Relaxed structures from a DFT study of F on S's site in free-standing monolayer SnS (puckered)

They can include metastable forms and reference structures, such as a clean host or a free molecule. Learned potentials proposed many of the starting structures, and made any amorphous part.

A slab (FS49Sn50, charge +2, net moment 1 μB), relaxed in r2SCAN+rVV10:
100
Lattice="19.7938 0 0 0 21.7673 0 0 0 19" pbc="T T F"
Sn 0.056 0.021 7.887
Sn 0.001 4.412 7.941
Sn 7.921 4.336 8.032
Sn 15.815 4.341 8.035
Sn 3.993 4.377 7.995
Sn 19.785 17.336 8.043
Sn 3.983 21.727 7.957
Sn 7.929 21.733 8.04
Sn 15.841 0.064 8.091
Sn 11.839 4.365 8.051
Sn 0.006 8.729 8.056
Sn 3.978 8.717 8.058
Sn 7.907 8.693 8.105
Sn 11.897 8.657 8.132
Sn 15.833 8.713 8.084
Sn -0.001 13.032 8.079
Sn 3.978 13.032 8.085
Sn 7.959 13.023 8.134
Sn 11.886 13.032 8.137
Sn 15.826 13.04 8.113
Sn 3.967 17.363 8.056
Sn 7.931 17.394 8.092
Sn 11.898 17.424 8.12
Sn 15.86 17.414 8.118
Sn 11.883 21.739 8.068
S 1.965 2.65 8.297
S 5.94 2.611 8.44
S 17.884 2.583 8.399
S 1.963 20.023 8.395
S 9.889 2.612 8.507
S 13.818 2.653 8.506
S 5.924 6.949 8.523
S 13.917 6.881 8.532
S 2 6.995 8.464
S 9.888 6.97 8.543
S 17.8 6.989 8.483
S 1.986 11.304 8.525
S 17.808 11.306 8.536
S 1.983 15.637 8.509
S 17.797 15.626 8.536
S 5.948 15.653 8.544
S 5.937 20.016 8.484
S 9.904 20.009 8.522
S 5.974 11.32 8.559
S 9.941 11.262 8.577
S 13.839 11.304 8.581
S 9.921 15.699 8.573
S 13.896 15.71 8.577
S 13.894 20.059 8.552
S 17.888 20.185 8.558
F 0.324 0.576 9.955
S 3.905 0.475 10.481
S 0.021 4.84 10.493
S 7.888 0.43 10.571
S 11.843 0.431 10.599
S 15.806 0.588 10.619
S 15.964 4.642 10.617
S 3.902 4.704 10.559
S 7.886 4.763 10.58
S 11.848 4.813 10.603
S 0.004 9.122 10.602
S 3.969 9.139 10.603
S 15.841 9.132 10.629
S 0.009 13.471 10.617
S 3.967 13.474 10.622
S 0 17.813 10.569
S 3.92 17.879 10.594
S 7.896 17.874 10.625
S 11.928 9.035 10.683
S 7.914 9.11 10.651
S 7.952 13.485 10.668
S 11.89 13.515 10.672
S 15.834 13.469 10.654
S 11.904 17.89 10.656
S 15.911 17.926 10.657
Sn 1.836 2.081 10.773
Sn 17.638 2.463 10.929
Sn 1.957 19.582 10.934
Sn 9.849 2.148 11.041
Sn 5.898 2.181 10.98
Sn 1.995 6.528 10.996
Sn 5.889 6.45 11.045
Sn 17.87 6.552 11.011
Sn 5.924 19.604 11.031
Sn 13.755 2.209 11.053
Sn 9.838 6.509 11.076
Sn 13.811 6.51 11.051
Sn 9.916 10.797 11.108
Sn 13.877 10.844 11.113
Sn 1.988 10.859 11.063
Sn 5.937 10.856 11.096
Sn 17.824 10.862 11.074
Sn 1.984 15.204 11.054
Sn 5.953 15.196 11.076
Sn 9.915 15.239 11.106
Sn 13.875 15.217 11.107
Sn 17.828 15.198 11.075
Sn 9.891 19.594 11.069
Sn 13.873 19.626 11.087
Sn 17.885 19.594 11.06

A slab (FS49Sn50, charge +1), relaxed in r2SCAN+rVV10:
100
Lattice="19.7938 0 0 0 21.7673 0 0 0 19" pbc="T T F"
Sn 0.054 0.03 7.889
Sn 19.791 4.425 7.944
Sn 7.924 4.343 8.04
Sn 15.813 4.346 8.049
Sn 3.996 4.384 7.999
Sn 3.989 21.735 7.959
Sn 7.933 21.736 8.043
Sn 15.833 0.069 8.095
Sn 11.837 4.371 8.064
Sn 0.006 8.728 8.059
Sn 3.979 8.717 8.061
Sn 7.902 8.695 8.115
Sn 11.896 8.66 8.146
Sn 15.831 8.715 8.091
Sn 3.974 13.036 8.095
Sn 7.957 13.029 8.146
Sn 15.824 13.041 8.125
Sn 19.791 13.032 8.088
Sn 19.781 17.344 8.06
Sn 3.966 17.371 8.075
Sn 7.93 17.397 8.108
Sn 11.897 17.427 8.14
Sn 15.859 17.42 8.138
Sn 11.88 21.738 8.073
Sn 11.885 13.038 8.151
S 1.962 2.652 8.275
S 5.942 2.612 8.429
S 17.885 2.587 8.39
S 1.96 20.032 8.387
S 9.892 2.611 8.505
S 13.819 2.653 8.501
S 5.922 6.942 8.524
S 13.918 6.877 8.534
S 2 6.988 8.46
S 9.886 6.972 8.544
S 17.797 6.984 8.481
S 1.982 11.298 8.52
S 17.806 11.299 8.533
S 1.977 15.643 8.51
S 17.798 15.628 8.54
S 5.941 15.652 8.549
S 5.934 20.015 8.478
S 9.904 19.999 8.521
S 13.897 20.054 8.55
S 5.97 11.32 8.554
S 9.941 11.259 8.576
S 13.838 11.301 8.582
S 9.92 15.694 8.581
S 13.901 15.708 8.585
S 17.89 20.191 8.551
F 0.32 0.584 9.953
S 3.903 0.48 10.478
S 0.02 4.837 10.491
S 7.888 0.428 10.571
S 11.848 0.427 10.602
S 15.81 0.588 10.621
S 15.968 4.636 10.626
S 3.894 4.693 10.559
S 7.884 4.758 10.586
S 11.846 4.812 10.613
S 0.003 9.111 10.601
S 3.967 9.134 10.601
S 15.842 9.128 10.632
S 0.006 13.467 10.624
S 3.958 13.47 10.629
S -0.001 17.825 10.581
S 3.912 17.889 10.606
S 7.891 17.871 10.638
S 11.93 9.032 10.694
S 7.909 9.11 10.658
S 7.948 13.479 10.678
S 11.891 13.51 10.682
S 15.838 13.462 10.663
S 11.907 17.886 10.672
S 15.917 17.934 10.672
Sn 1.84 2.097 10.751
Sn 17.645 2.46 10.918
Sn 1.955 19.599 10.925
Sn 5.904 2.188 10.966
Sn 9.852 2.15 11.036
Sn 13.756 2.213 11.045
Sn 5.885 6.449 11.042
Sn 1.994 6.53 10.99
Sn 13.807 6.514 11.049
Sn 17.87 6.557 11.006
Sn 5.926 19.615 11.024
Sn 9.833 6.512 11.075
Sn 9.912 10.801 11.101
Sn 13.879 10.849 11.108
Sn 1.987 10.857 11.053
Sn 5.932 10.861 11.086
Sn 17.825 10.86 11.066
Sn 1.98 15.206 11.052
Sn 5.949 15.196 11.077
Sn 9.912 15.241 11.111
Sn 13.875 15.218 11.11
Sn 17.827 15.197 11.074
Sn 9.89 19.599 11.065
Sn 13.87 19.636 11.083
Sn 17.885 19.611 11.05

A slab (FS49Sn50, net moment 1 μB), relaxed in r2SCAN+rVV10:
100
Lattice="19.7938 0 0 0 21.7673 0 0 0 19" pbc="T T F"
Sn 19.688 21.668 7.865
Sn 0.012 17.308 8.017
Sn 15.808 17.36 8.039
Sn 15.809 21.734 8.021
Sn 7.889 0.012 8.141
Sn 11.855 0.002 8.106
Sn 3.914 0.07 8.138
Sn 0.061 4.391 8.051
Sn 3.963 4.353 8.149
Sn 0.016 8.721 8.127
Sn 4.003 8.722 8.142
Sn 15.835 8.69 8.144
Sn 0.006 13.027 8.099
Sn 3.994 13.04 8.136
Sn 15.81 13.03 8.111
Sn 3.947 17.419 8.125
Sn 11.856 17.415 8.123
Sn 7.917 4.334 8.179
Sn 11.905 4.323 8.164
Sn 15.88 4.344 8.152
Sn 7.957 8.684 8.174
Sn 11.889 8.657 8.182
Sn 7.936 13.055 8.172
Sn 11.867 13.059 8.161
Sn 7.902 17.448 8.154
S 17.786 19.905 8.292
S 13.91 2.59 8.537
S 17.926 2.627 8.451
S 17.805 11.31 8.547
S 2.018 15.61 8.51
S 17.797 15.625 8.477
S 13.847 20.019 8.477
S 1.888 20.095 8.47
S 1.95 2.613 8.569
S 5.914 2.604 8.594
S 9.905 2.599 8.583
S 9.919 6.912 8.608
S 13.88 6.924 8.596
S 2.009 7.008 8.566
S 5.961 6.962 8.583
S 17.827 6.979 8.561
S 2.002 11.313 8.555
S 5.979 11.301 8.598
S 9.897 11.316 8.606
S 13.829 11.306 8.58
S 5.912 15.713 8.583
S 9.871 15.698 8.58
S 13.826 15.656 8.551
S 9.879 20.041 8.554
S 5.886 20.066 8.556
F 19.366 0.225 9.942
S 15.971 0.378 10.535
S -0.002 17.777 10.525
S 11.922 0.419 10.636
S 0.031 4.823 10.602
S 15.827 13.495 10.634
S 19.79 13.492 10.622
S 11.893 17.887 10.642
S 15.865 17.867 10.564
S 3.857 0.449 10.672
S 7.894 0.432 10.673
S 11.921 4.727 10.7
S 15.915 4.72 10.69
S 3.943 4.793 10.681
S 7.92 4.757 10.709
S 7.943 9.11 10.707
S 11.887 9.114 10.708
S 15.84 9.142 10.671
S 0.007 9.16 10.655
S 3.976 9.152 10.677
S 3.973 13.482 10.664
S 7.911 13.533 10.7
S 11.864 13.52 10.69
S 3.867 17.929 10.653
S 7.884 17.901 10.677
Sn 18.243 1.992 10.892
Sn 17.834 19.582 10.855
Sn 1.974 15.225 11.049
Sn 17.812 15.239 11.025
Sn 1.884 19.612 10.988
Sn 13.892 19.63 11.019
Sn 5.863 2.14 11.122
Sn 9.92 2.136 11.106
Sn 13.998 2.093 11.052
Sn 1.884 2.299 11.104
Sn 13.915 6.446 11.12
Sn 5.95 6.516 11.111
Sn 9.928 6.464 11.135
Sn 17.839 6.522 11.088
Sn 1.997 6.565 11.092
Sn 9.914 10.848 11.131
Sn 1.991 10.891 11.089
Sn 5.964 10.864 11.124
Sn 13.861 10.865 11.109
Sn 17.815 10.889 11.082
Sn 5.926 15.241 11.108
Sn 13.855 15.237 11.081
Sn 9.894 15.27 11.11
Sn 9.898 19.611 11.087
Sn 5.892 19.651 11.085

A slab (FS49Sn50, net moment 1 μB), relaxed in r2SCAN+rVV10:
100
Lattice="19.7938 0 0 0 21.7673 0 0 0 19" pbc="T T F"
Sn 19.777 4.441 7.834
Sn 15.768 4.432 7.914
Sn 11.883 4.319 8.001
Sn 3.984 4.363 7.971
Sn 7.945 4.352 8.026
Sn 3.972 8.74 8.025
Sn 11.853 8.747 8.031
Sn 15.796 8.755 7.982
Sn 19.783 8.764 7.981
Sn 15.858 21.691 8.038
Sn 7.908 8.691 8.071
Sn 11.833 13.038 8.09
Sn 0.005 13.091 8.072
Sn 3.969 13.086 8.088
Sn 7.91 13.062 8.093
Sn 15.821 13.074 8.066
Sn 3.97 17.398 8.144
Sn 7.916 17.409 8.128
Sn 11.867 17.404 8.114
Sn 15.819 17.362 8.12
Sn 3.935 21.74 8.111
Sn 7.91 21.735 8.092
Sn 11.891 21.748 8.079
S 17.769 2.748 8.158
Sn 0.012 17.415 8.162
S 1.948 2.65 8.288
S 13.868 2.6 8.401
S 1.992 7.019 8.391
S 13.831 7.02 8.438
S 17.791 7.025 8.366
S 5.958 2.642 8.458
S 9.905 2.601 8.474
S 5.894 6.919 8.462
S 9.895 6.985 8.464
S 1.988 11.339 8.479
S 5.942 11.334 8.512
S 9.853 11.265 8.508
S 13.834 11.336 8.488
S 17.814 11.34 8.47
S 5.966 15.643 8.536
S 13.818 15.622 8.519
S 17.821 15.655 8.543
S 9.901 20.016 8.531
S 13.876 20.01 8.523
S 1.988 15.656 8.56
S 9.894 15.688 8.563
S 17.808 19.942 8.596
S 2.012 20.003 8.636
S 5.915 20.027 8.571
Sn 19.728 21.74 8.747
S 19.762 4.861 10.385
S 15.952 0.519 10.523
S 3.838 4.7 10.545
S 11.903 4.792 10.525
S 15.846 4.792 10.464
S 19.791 9.14 10.522
S 15.83 9.151 10.522
S 7.939 0.456 10.608
S 11.927 0.457 10.594
S 3.924 0.6 10.609
Sn 18.064 2.139 10.63
S 7.936 4.822 10.56
S 3.95 9.145 10.562
S 7.865 9.071 10.613
S 11.867 9.142 10.574
S 11.842 13.44 10.623
S 0 13.472 10.611
S 3.968 13.476 10.626
S 7.928 13.47 10.625
S 15.823 13.467 10.603
S 15.793 17.751 10.645
S 11.892 17.867 10.646
S 4.01 17.745 10.669
S 0.006 17.77 10.713
S 7.922 17.861 10.663
Sn 2.086 2.505 10.818
F 0.062 21.014 10.785
Sn 13.959 2.219 10.945
Sn 1.914 6.582 10.91
Sn 17.78 6.557 10.894
Sn 5.993 2.22 11
Sn 9.95 2.174 11.01
Sn 5.968 6.533 10.975
Sn 9.948 6.534 10.991
Sn 13.882 6.523 10.958
Sn 9.872 10.843 11.034
Sn 1.968 10.88 11.001
Sn 5.921 10.869 11.036
Sn 13.85 10.87 11.016
Sn 17.806 10.873 10.992
Sn 13.841 15.195 11.05
Sn 1.984 15.206 11.086
Sn 5.929 15.234 11.07
Sn 9.885 15.186 11.084
Sn 17.809 15.197 11.07
Sn 5.917 19.536 11.09
Sn 17.815 19.506 11.142
Sn 9.909 19.606 11.063
Sn 13.884 19.562 11.052
Sn 1.955 19.549 11.166

A slab (FS49Sn50, net moment 1 μB), relaxed in r2SCAN+rVV10:
100
Lattice="19.7938 0 0 0 21.7673 0 0 0 19" pbc="T T F"
Sn 4.048 4.466 7.914
Sn 3.966 21.67 7.946
Sn 7.943 4.345 7.977
Sn 11.884 4.351 8.034
Sn 19.78 4.393 7.97
Sn 3.972 8.731 8.033
Sn 7.929 21.744 8.018
S 2.069 2.747 8.109
Sn 15.862 4.305 8.095
Sn 7.95 8.744 8.06
Sn 11.908 8.692 8.086
Sn 15.837 8.706 8.088
Sn 19.79 8.718 8.057
Sn 3.958 13.063 8.092
Sn 7.929 13.055 8.098
Sn 11.887 13.063 8.112
Sn 15.834 13.063 8.119
Sn 19.785 13.06 8.103
Sn 3.933 17.404 8.113
Sn 7.91 17.395 8.088
Sn 11.87 17.393 8.102
Sn 15.833 17.402 8.126
Sn 19.781 17.41 8.107
Sn 11.888 21.733 8.061
Sn 15.847 21.72 8.098
Sn 0.019 0.115 8.446
S 5.959 2.626 8.352
S 9.905 2.606 8.443
S 1.985 6.978 8.429
S 13.849 2.615 8.492
S 17.857 2.561 8.53
S 13.885 6.935 8.506
S 5.965 7.019 8.463
S 9.914 6.985 8.479
S 17.811 6.982 8.492
S 1.976 11.33 8.514
S 5.944 11.328 8.511
S 9.911 11.32 8.525
S 13.858 11.33 8.548
S 17.81 11.323 8.535
S 1.973 15.664 8.541
S 5.921 15.677 8.541
S 9.887 15.666 8.546
S 1.946 19.984 8.484
S 5.946 19.988 8.46
S 9.901 20.008 8.49
S 13.856 19.996 8.54
S 13.852 15.667 8.551
S 17.806 15.668 8.561
S 17.838 20.016 8.558
S 3.968 0.472 10.439
S 7.892 0.449 10.532
Sn 1.828 1.966 10.531
S 0.041 4.778 10.511
S 3.967 4.755 10.473
S 7.912 4.785 10.511
F 18.939 0.271 10.577
S 11.846 0.438 10.583
S 15.747 0.445 10.628
S 15.875 4.74 10.624
S 11.868 4.787 10.566
S 0.011 9.127 10.593
S 3.963 9.134 10.568
S 7.931 9.141 10.598
S 11.891 9.117 10.619
S 15.838 9.126 10.623
S 0 13.484 10.638
S 3.961 13.482 10.626
S 7.916 13.481 10.632
S 11.869 13.495 10.644
S 0.008 17.835 10.643
S 11.849 17.845 10.632
S 7.898 17.874 10.614
S 15.832 13.489 10.654
S 15.808 17.819 10.661
S 3.946 17.867 10.653
Sn 5.903 2.234 10.892
Sn 9.859 2.177 10.978
Sn 13.787 2.192 11.026
Sn 2.004 6.485 10.958
Sn 5.92 6.494 10.977
Sn 9.882 6.515 11.001
Sn 13.872 6.486 11.031
Sn 17.866 6.487 11.012
Sn 1.988 10.854 11.039
Sn 5.94 10.858 11.037
Sn 1.986 19.575 11.006
Sn 5.941 19.626 11.007
Sn 9.88 19.604 11.028
Sn 17.764 2.056 11.051
Sn 17.825 10.849 11.058
Sn 9.911 10.858 11.053
Sn 13.864 10.855 11.072
Sn 1.974 15.213 11.068
Sn 5.938 15.208 11.065
Sn 9.894 15.22 11.074
Sn 13.855 15.226 11.082
Sn 17.814 15.215 11.086
Sn 13.827 19.564 11.071
Sn 17.783 19.558 11.079

A slab (FS49Sn50, net moment 1 μB), relaxed in r2SCAN+rVV10:
100
Lattice="19.7938 0 0 0 21.7673 0 0 0 19" pbc="T T F"
Sn 0.114 21.681 7.857
Sn 19.741 4.401 8.048
Sn 19.789 17.315 8.007
Sn 3.994 17.368 8.032
Sn 3.991 21.745 8.019
Sn 7.944 0.013 8.107
Sn 11.91 0.022 8.141
Sn 15.885 0.081 8.134
Sn 3.966 8.696 8.147
Sn 15.795 8.73 8.142
Sn 19.784 8.729 8.126
Sn 0 13.033 8.092
Sn 3.992 13.035 8.108
Sn 15.803 13.046 8.132
Sn 7.943 17.423 8.12
Sn 15.852 17.427 8.116
Sn 7.896 4.333 8.17
Sn 11.882 4.344 8.184
Sn 3.923 4.357 8.153
Sn 15.836 4.362 8.152
Sn 7.912 8.662 8.188
Sn 11.842 8.688 8.179
Sn 7.933 13.064 8.161
Sn 11.861 13.061 8.171
Sn 11.897 17.459 8.151
S 2.014 19.913 8.284
S 1.875 2.638 8.449
S 5.89 2.599 8.54
S 1.996 11.316 8.544
S 2.004 15.633 8.467
S 17.78 15.617 8.499
S 5.975 15.663 8.546
S 5.952 20.03 8.475
S 17.912 20.106 8.459
S 9.894 2.608 8.589
S 13.886 2.612 8.596
S 17.852 2.619 8.561
S 5.92 6.931 8.603
S 9.881 6.917 8.616
S 1.973 6.986 8.563
S 13.839 6.967 8.587
S 17.789 7.018 8.565
S 5.973 11.312 8.581
S 9.903 11.322 8.608
S 13.818 11.307 8.597
S 17.798 11.32 8.55
S 9.928 15.707 8.577
S 13.887 15.722 8.577
S 9.921 20.05 8.553
S 13.912 20.075 8.551
F 0.434 0.235 9.934
S 3.826 0.387 10.534
S 0.007 17.782 10.514
S 7.877 0.426 10.638
S 19.765 4.832 10.601
S 0.01 13.502 10.614
S 3.973 13.504 10.63
S 3.934 17.874 10.557
S 7.906 17.895 10.64
S 15.935 17.939 10.644
S 11.907 0.438 10.674
S 15.947 0.455 10.668
S 3.883 4.726 10.693
S 7.879 4.734 10.707
S 11.882 4.764 10.716
S 15.861 4.798 10.684
S 7.912 9.122 10.714
S 11.858 9.118 10.711
S -0.001 9.17 10.654
S 3.959 9.152 10.674
S 15.824 9.163 10.677
S 7.936 13.529 10.69
S 11.889 13.544 10.697
S 15.827 13.491 10.659
S 11.917 17.909 10.674
Sn 1.964 19.591 10.847
Sn 1.56 2.006 10.889
Sn 1.988 15.249 11.015
Sn 17.826 15.237 11.039
Sn 5.907 19.635 11.015
Sn 17.92 19.623 10.976
Sn 5.8 2.101 11.054
Sn 9.879 2.141 11.11
Sn 13.94 2.145 11.123
Sn 17.926 2.306 11.093
Sn 1.959 6.53 11.09
Sn 5.883 6.451 11.127
Sn 9.873 6.47 11.143
Sn 13.854 6.521 11.116
Sn 17.802 6.577 11.092
Sn 1.983 10.9 11.08
Sn 5.938 10.875 11.11
Sn 9.886 10.855 11.134
Sn 13.835 10.873 11.124
Sn 17.809 10.903 11.085
Sn 5.945 15.246 11.077
Sn 9.906 15.28 11.107
Sn 13.875 15.252 11.102
Sn 9.904 19.619 11.085
Sn 13.912 19.661 11.079

A slab (FS49Sn50, charge +1), relaxed in HSE06:
100
Lattice="19.8228 0 0 0 22.1929 0 0 0 19" pbc="T T F"
Sn 0.062 22.188 7.92
Sn 7.932 4.428 8.042
Sn 4.004 4.473 7.998
Sn 19.814 4.512 7.953
Sn 3.987 22.152 7.982
Sn 15.863 0.09 8.142
Sn 15.825 4.439 8.052
Sn 11.843 4.465 8.07
Sn 11.9 8.838 8.145
Sn 0.003 8.903 8.072
Sn 3.983 8.893 8.071
Sn 7.904 8.876 8.119
Sn 15.847 8.885 8.1
Sn 3.973 13.295 8.115
Sn 15.842 13.294 8.146
Sn 19.815 13.285 8.11
Sn 3.97 17.694 8.091
Sn 7.938 17.734 8.127
Sn 19.801 17.675 8.093
Sn 7.941 22.155 8.055
Sn 11.898 22.161 8.087
S 1.969 2.751 8.245
Sn 7.967 13.282 8.16
Sn 11.895 13.286 8.164
Sn 15.875 17.745 8.157
Sn 11.913 17.769 8.162
S 5.947 2.695 8.388
S 17.889 2.696 8.371
S 2 7.162 8.42
S 17.821 7.153 8.442
S 1.969 20.431 8.384
S 9.901 2.696 8.469
S 13.828 2.743 8.464
S 5.929 7.117 8.486
S 9.89 7.147 8.494
S 13.923 7.051 8.486
S 9.95 11.505 8.548
S 13.855 11.549 8.547
S 17.828 11.549 8.505
S 1.98 11.552 8.494
S 5.973 11.577 8.52
S 1.971 15.975 8.493
S 5.953 15.976 8.524
S 17.818 15.959 8.527
S 5.936 20.435 8.452
S 9.916 20.418 8.488
S 13.926 20.489 8.533
S 9.934 16.036 8.554
S 13.91 16.036 8.563
S 17.906 20.615 8.576
F 0.363 0.62 9.955
S 3.907 0.532 10.489
S 3.907 4.826 10.549
S 0.021 4.968 10.492
S 7.894 0.468 10.572
S 11.857 0.469 10.605
S 15.976 4.764 10.626
S 7.892 4.887 10.578
S 11.851 4.955 10.609
S -0.001 9.314 10.609
S 3.969 9.346 10.604
S 15.86 9.332 10.634
S 0.001 13.754 10.64
S 3.962 13.761 10.643
S 3.926 18.247 10.612
S 19.82 18.191 10.609
S 7.901 18.253 10.646
S 15.826 0.675 10.653
Sn 1.861 2.167 10.714
S 11.94 9.232 10.687
S 7.915 9.323 10.656
S 15.853 13.748 10.677
S 7.959 13.769 10.684
S 11.901 13.798 10.686
S 11.922 18.275 10.684
S 15.922 18.294 10.681
Sn 5.916 2.24 10.917
Sn 17.634 2.58 10.898
Sn 2.004 6.663 10.939
Sn 1.969 19.951 10.918
Sn 9.86 2.193 10.99
Sn 13.755 2.275 11.003
Sn 5.897 6.58 10.995
Sn 9.836 6.655 11.018
Sn 13.809 6.66 10.993
Sn 17.891 6.683 10.957
Sn 1.984 11.065 11.017
Sn 5.935 11.077 11.043
Sn 17.848 11.066 11.027
Sn 1.977 15.494 11.027
Sn 5.956 15.489 11.045
Sn 5.932 19.99 10.988
Sn 9.901 19.989 11.026
Sn 9.921 11.006 11.062
Sn 13.888 11.049 11.064
Sn 9.923 15.533 11.074
Sn 13.888 15.505 11.08
Sn 17.843 15.48 11.052
Sn 13.889 20.018 11.054
Sn 17.897 19.954 11.062

A slab (FS49Sn50, net moment 1 μB), relaxed in HSE06:
100
Lattice="19.8228 0 0 0 22.1929 0 0 0 19" pbc="T T F"
Sn 19.699 22.035 7.891
Sn 0.057 4.487 8.074
Sn 15.825 13.277 8.146
Sn 19.819 13.274 8.133
Sn 0.001 17.637 8.057
Sn 3.945 17.734 8.145
Sn 15.821 17.685 8.074
Sn 15.827 22.144 8.069
Sn 11.864 22.186 8.14
Sn 7.888 0.009 8.173
Sn 3.901 0.06 8.178
Sn 7.925 4.402 8.21
Sn 11.922 4.39 8.2
Sn 15.899 4.419 8.182
Sn 3.985 4.456 8.164
Sn 7.974 8.847 8.199
Sn 11.903 8.81 8.209
Sn 15.848 8.849 8.177
Sn 0.006 8.889 8.156
Sn 4.008 8.891 8.168
Sn 3.993 13.284 8.163
Sn 7.945 13.296 8.195
Sn 11.88 13.302 8.19
Sn 11.864 17.75 8.156
Sn 7.904 17.779 8.182
S 17.797 20.291 8.297
S 17.952 2.715 8.441
S 1.975 2.733 8.532
S 13.932 2.656 8.53
S 17.845 7.142 8.547
S 2.007 7.175 8.539
S 1.996 11.556 8.536
S 17.823 11.554 8.534
S 2.01 15.933 8.495
S 17.814 15.948 8.467
S 13.834 15.983 8.537
S 13.857 20.428 8.464
S 1.885 20.484 8.477
S 5.88 20.485 8.535
S 9.881 20.457 8.537
S 5.915 2.674 8.575
S 9.916 2.664 8.57
S 5.976 7.134 8.563
S 9.932 7.068 8.591
S 13.894 7.078 8.586
S 5.982 11.544 8.574
S 9.91 11.56 8.59
S 13.843 11.551 8.567
S 5.919 16.033 8.563
S 9.875 16.03 8.563
F 19.367 0.246 9.952
S 15.988 0.398 10.57
S 0.031 4.944 10.619
S 19.811 13.775 10.649
S 19.81 18.13 10.561
S 15.87 18.226 10.591
S 11.932 0.441 10.663
S 3.838 0.485 10.696
S 7.891 0.46 10.698
S 11.931 4.838 10.725
S 15.928 4.844 10.711
S 3.956 4.931 10.69
S 7.929 4.874 10.728
S 7.953 9.318 10.722
S 11.9 9.315 10.725
S 15.856 9.343 10.696
S 0.001 9.363 10.676
S 3.978 9.356 10.695
S 3.973 13.764 10.683
S 7.918 13.813 10.713
S 11.872 13.808 10.709
S 15.839 13.78 10.661
S 3.878 18.279 10.664
S 7.883 18.278 10.695
S 11.896 18.26 10.666
Sn 18.275 2.047 10.865
Sn 17.84 19.93 10.856
Sn 14.017 2.113 11.035
Sn 1.973 15.507 11.025
Sn 17.828 15.52 11.006
Sn 1.89 19.944 10.987
Sn 13.896 20.003 10.996
Sn 5.849 2.173 11.095
Sn 9.923 2.163 11.084
Sn 1.893 2.387 11.056
Sn 5.963 6.647 11.083
Sn 9.938 6.579 11.109
Sn 13.924 6.563 11.102
Sn 17.86 6.645 11.063
Sn 2 6.696 11.057
Sn 1.99 11.095 11.061
Sn 5.972 11.07 11.093
Sn 9.926 11.052 11.108
Sn 13.873 11.066 11.087
Sn 17.834 11.091 11.059
Sn 5.93 15.523 11.08
Sn 13.864 15.525 11.059
Sn 9.899 15.555 11.083
Sn 5.889 20.027 11.053
Sn 9.898 19.99 11.061

A slab (FS49Sn50, net moment 1 μB), relaxed in HSE06:
100
Lattice="19.8228 0 0 0 22.1929 0 0 0 19" pbc="T T F"
Sn 15.793 4.501 7.932
Sn 19.804 4.506 7.856
Sn 3.996 4.43 7.98
Sn 7.967 4.426 8.036
Sn 11.906 4.388 8.012
Sn 3.98 8.891 8.033
Sn 11.88 8.909 8.036
Sn 15.829 8.91 7.996
Sn 19.817 8.914 7.997
Sn 7.924 8.85 8.074
Sn 0.01 13.329 8.087
Sn 3.977 13.327 8.102
Sn 7.926 13.3 8.099
Sn 11.857 13.277 8.095
Sn 15.852 13.314 8.079
Sn 7.931 17.732 8.143
Sn 11.889 17.726 8.128
Sn 15.844 17.686 8.137
Sn 7.921 22.145 8.114
Sn 15.888 22.101 8.066
Sn 3.94 22.154 8.143
Sn 11.912 22.158 8.101
S 17.796 2.819 8.159
Sn 0.013 17.743 8.185
Sn 3.979 17.728 8.168
S 1.96 2.724 8.272
S 17.825 7.175 8.336
S 5.978 2.714 8.425
S 9.925 2.67 8.444
S 13.89 2.669 8.378
S 5.912 7.072 8.417
S 9.915 7.146 8.419
S 1.998 7.166 8.357
S 13.857 7.178 8.399
S 1.996 11.577 8.444
S 13.862 11.572 8.445
S 17.845 11.578 8.436
S 9.873 11.504 8.463
S 5.951 11.571 8.47
S 13.842 15.944 8.485
S 1.99 15.984 8.53
S 5.978 15.967 8.499
S 9.912 16.007 8.524
S 17.85 15.978 8.511
S 9.918 20.424 8.501
S 13.898 20.415 8.501
S 2.024 20.403 8.626
S 5.923 20.437 8.558
S 17.834 20.35 8.588
Sn 19.761 22.132 8.762
S 19.795 4.965 10.397
S 15.975 0.549 10.537
S 3.85 4.803 10.548
S 11.922 4.911 10.526
S 15.866 4.914 10.471
S 0.004 9.332 10.529
S 15.859 9.346 10.528
S 7.957 0.483 10.619
S 11.947 0.485 10.606
S 3.935 0.658 10.625
Sn 18.073 2.178 10.621
S 7.955 4.944 10.56
S 3.962 9.337 10.561
S 7.882 9.267 10.607
S 11.888 9.342 10.57
S 7.943 13.744 10.622
S 11.864 13.713 10.619
S 15.848 13.745 10.608
S 0.003 13.751 10.617
S 3.978 13.758 10.631
S 0.002 18.139 10.73
S 4.026 18.094 10.686
S 15.81 18.103 10.655
S 7.941 18.22 10.67
S 11.906 18.226 10.65
Sn 2.114 2.58 10.796
F 0.083 21.438 10.784
Sn 13.979 2.249 10.913
Sn 5.981 6.648 10.921
Sn 13.901 6.647 10.912
Sn 1.921 6.687 10.866
Sn 9.969 6.661 10.938
Sn 17.808 6.673 10.854
Sn 17.839 11.069 10.948
Sn 9.968 2.203 10.973
Sn 6.014 2.261 10.961
Sn 9.889 11.043 10.981
Sn 1.977 11.075 10.956
Sn 5.935 11.064 10.984
Sn 13.876 11.072 10.965
Sn 1.993 15.488 11.044
Sn 5.946 15.514 11.024
Sn 9.905 15.462 11.036
Sn 13.862 15.472 11.006
Sn 17.837 15.475 11.028
Sn 13.901 19.918 11.02
Sn 9.924 19.971 11.024
Sn 1.964 19.907 11.144
Sn 5.93 19.888 11.066
Sn 17.822 19.856 11.122
